HfSeTe, Cl substituting for Te in a sheet, 25% Cl; MS2 (remark: doubtful); electronic density of states near the Fermi level (within about 0.4 eV) 0.312 states/eV per atom
spinel ZnGa2O4 (Fd-3m), Cu substituting for Zn, 1 in 4; DFT (PBEsol); unit-cell edge length a 8.338 Å; average distance from the dopant site to its 4 nearest neighbors 1.968 Å; atomic volume change ΔΩ/Ω0 -0.049 %